Computed values

Q: What does HISS give for rhombohedral Lu$_{2}$C$_{3}$N$_{6}$ [R32] (+2.25% biaxial strain parallel to (10$\bar{1}$0))?
A: The computed electronic band gap is 5.32 eV.

Q: What does r²SCAN give for defect chalcopyrite ZnAl$_{2}$Te$_{4}$?
A: The mean atomic volume is 31.1 Å³/atom.

Task: estimate the HSE06 result for monoclinic CaCu$_{2}$SiSe$_{2}$Te$_{2}$ [C2].
Answer: density ρ 4.830 g/cm³, average nearest-neighbor distance ⟨d$_{NN}$⟩ 2.482 Å, a 9.274 Å, unit-cell parameter b 9.618 Å, length of lattice vector c 6.240 Å and conventional unit cell angle β 131.3 deg

Q: What does PBEsol give for ZnSiPAs [Cc]?
A: The enthalpy of formation is -0.24 eV/atom.